{"compound": "trigonal Ag3KTe2", "space_group": "P321", "method": "r²SCAN+rVV10", "ΔE_f [eV atom⁻¹]": -0.36}
{"compound": "tetragonal N5SiTh2Y", "space_group": "P4/ncc", "method": "G0W0 with the Bethe-Salpeter equation (from r²SCAN)", "calculated optical bandgap at the G0W0/BSE level [eV]": 2.82, "lowest direct excitonic transition energy from G₀W₀ and the Bethe–Salpeter equation [eV]": 2.84, "calculated binding energy of the exciton associated with the optical gap [eV]": 0.17}
{"compound": "hexagonal HgKTl", "space_group": "P6_3/mmc", "method": "DFT-r2SCAN", "calculated electronic band gap [eV]": 0.00}
{"compound": "NaLiSi3O7", "space_group": "C2221", "system": "gap: HSE06, wavelength: 589, thickness: 500", "method": "r²SCAN with independent particles and HSE06's gap", "variation of the optical absorption onset with polarisation [eV]": 0.11, "optical absorption coefficient α at 589 nm [per μm]": 0.00, "IPA optical dielectric constant": 2.30, "Abbe number": 79.0}